Simulation summary

crystal  case  method  remark  single-point removal energy of neutral S with no geometry optimization [eV]
rearranged form of bare monoclinic HfO2(001), then modified (O replaced by S: 0.9 per nm²)  recoil ejection of S from the surface, kick along the outward normal to the S atom, which has 3 S-Hf bonds to the surface and is outermost, 1.06 nm² cell at 0 K  HSE06 on r2SCAN geometries  not checked against measurements  7.61